DFT results

r²SCAN+rVV10 gives monoclinic Mo₄Te₇Se (#8) ((100) biaxial strain, ε = -3.6%) a mean in-plane normal stress in the tension-positive convention of -6.564 GPa.
SOGGA11-X predicts that antiperovskite Sr₃SnO (#221) (+3% [110]/[001] shear strain) has a theoretical lowest direct band-gap energy E_dir of 1.446 eV, a strain energy per atom of 3.402 meV/atom and a tangential stress of 1.332 GPa.
r2SCAN gives tetragonal In₃B₂Sb₅ (#119) a heat of formation of 0.22 eV/atom.
PET-OMat-S (machine-learned potential) gives cubic CaNbO₃ a longitudinal sound speed in the polycrystalline material of 7.463 km s⁻¹, a S-wave velocity of the polycrystalline material of 3.541 km s⁻¹ and an elastic-constant Debye temperature TD of 500.7 K.
r2SCAN predicts that orthorhombic FeCoSi (#62) has a magnetization M of 1.14 Bohr magnetons per atom.
rVV10 predicts that C22H12Se4 (P-1) (on the lattice of C22H12S4) has a mh* (harmonic average over directions) of 1.738 mₑ.
PET-MAD-S 1.6 (machine-learned potential) predicts that tetragonal Al₄GaN₅ (#82) has a bulk modulus of 194 GPa.
HSE06 gives a 2D sheet of Ge₂Bi₂S₅ a theoretical bandgap energy of 1.17 eV.